β′-molybdenum trioxide, (001) surface by the study of adsorption in HSE06 (starting from r2SCAN's structures) → H adsorption energy (HSE06) -0.74 eV
LaRu2B2 (Fddd), (111) surface by the study of adsorption in HSE06 (starting from r2SCAN's structures) → H adsorption energy (HSE06) -0.974 eV
orthorhombic TiGeSi (Fdd2, no. 43), (113) surface by the study of adsorption in HSE06 (starting from r2SCAN's structures) (remark: on one of two sides that nearly tie) → H adsorption energy (HSE06) -0.223 eV
Mo3Ge (P42/nbc), (110) surface by the study of adsorption in HSE06 (starting from r2SCAN's structures) → H adsorption energy (HSE06) -0.78 eV, N adsorption energy (HSE06) -0.58 eV, difference in adsorption energies (H minus N) at the HSE06 level -0.21 eV
tetragonal Ti3PdAl4 (P4/mmm, no. 123), (104) surface by the study of adsorption in HSE06 (starting from r2SCAN's structures) → H adsorption energy (HSE06) -1.12 eV, N adsorption energy (HSE06) -2.32 eV, difference in adsorption energies (H minus N) at the HSE06 level 1.198 eV
monoclinic MgCoGe2O6 (C2/c, no. 15), (110) surface by the study of adsorption in HSE06 (starting from r2SCAN's structures) → H adsorption energy (HSE06) 0.94 eV
NbPSe (Immm), (010) surface by the study of adsorption in HSE06 (starting from r2SCAN's structures) → H adsorption energy (HSE06) -0.38 eV
monoclinic Rb2Au3Ga2 (P2_1/c, no. 14), (100) surface by the study of adsorption in HSE06 (starting from r2SCAN's structures) → H adsorption energy (HSE06) -0.185 eV, CO adsorption energy (HSE06) -0.31 eV, HSE06 adsorption energy difference E_ads(H) − E_ads(CO) 0.12 eV
rhombohedral Y3MoO6 (R-3, no. 148), (0001) surface by the study of adsorption in HSE06 (starting from r2SCAN's structures) → H adsorption energy (HSE06) -0.87 eV
monoclinic HfTi5N6 (C2/m, no. 12), (131) surface by the study of adsorption in HSE06 (starting from r2SCAN's structures) → H adsorption energy (HSE06) -0.32 eV, Cl adsorption energy (HSE06) -2.32 eV, difference in adsorption energies (H minus Cl) at the HSE06 level 2.00 eV
CsSnSe3 (P-1), (010) surface, slab: large by the study of adsorption in HSE06 (starting from r2SCAN+rVV10's structures) → H adsorption energy (HSE06) 0.54 eV
trigonal Ti3VGa2N2 (P3m1, no. 156), (0001) surface by the study of adsorption in HSE06 (starting from r2SCAN's structures) → H adsorption energy (HSE06) -1.44 eV
hexagonal HfRhGe (P-62m, no. 189), (11-21) surface by the study of adsorption in HSE06 (starting from r2SCAN's structures) (remark: on one of two sides that nearly tie) → H adsorption energy (HSE06) -0.755 eV
tetragonal PbLa2Te4 (I-42d, no. 122), (100) surface by the study of adsorption in HSE06 (starting from r2SCAN+rVV10's structures) (remark: at this coverage) → H adsorption energy (HSE06) 1.33 eV
bcc hafnium, (100) surface by the study of adsorption in HSE06 (starting from r2SCAN's structures) → H adsorption energy (HSE06) -0.909 eV
orthorhombic ZrTi3N4 (Cmmm, no. 65), (201) surface by the study of adsorption in HSE06 (starting from r2SCAN's structures) → H adsorption energy (HSE06) -0.17 eV, Cl adsorption energy (HSE06) -2.22 eV, difference in adsorption energies (H minus Cl) at the HSE06 level 2.05 eV
Cu3AsS4 (Pmn21), (110) surface by the study of adsorption in HSE06 (starting from r2SCAN's structures) (remark: at this coverage) → H adsorption energy (HSE06) 0.39 eV
trigonal ScHfN (P3m1, no. 156), (0001) surface by the study of adsorption in HSE06 (starting from r2SCAN's structures) (remark: on one of two sides that nearly tie) → H adsorption energy (HSE06) -1.513 eV
orthorhombic NbGaGe (Cmcm, no. 63), (010) surface by the study of adsorption in HSE06 (starting from r2SCAN's structures) → H adsorption energy (HSE06) -0.07 eV, N adsorption energy (HSE06) 0.30 eV, difference in adsorption energies (H minus N) at the HSE06 level -0.37 eV
orthorhombic CsLaZnTe3 (Cmcm, no. 63), (010) surface by the study of adsorption in HSE06 (starting from r2SCAN+rVV10's structures) → H adsorption energy (HSE06) 1.63 eV
Ti2VMo2 (I4/mmm), (001) surface by the study of adsorption in HSE06 (starting from r2SCAN's structures) → H adsorption energy (HSE06) -0.87 eV, N adsorption energy (HSE06) -3.16 eV, difference in adsorption energies (H minus N) at the HSE06 level 2.29 eV
Zr5GeSb3 (P63/mcm), (10-10) surface by the study of adsorption in HSE06 (starting from r2SCAN's structures) → H adsorption energy (HSE06) -1.10 eV, S adsorption energy (HSE06) -2.79 eV, difference in adsorption energies (H minus S) at the HSE06 level 1.69 eV
tetragonal TiV2 (I4/mmm, no. 139), (001) surface by the study of adsorption in HSE06 (starting from r2SCAN's structures) (remark: on one of two sides that nearly tie) → H adsorption energy (HSE06) -0.90 eV, HSE06 adsorption energy difference E_ads(H) − E_ads(OH) 0.92 eV
Zr2AlN (P63/mmc), (10-10) surface by the study of adsorption in HSE06 (starting from r2SCAN's structures) → H adsorption energy (HSE06) -0.961 eV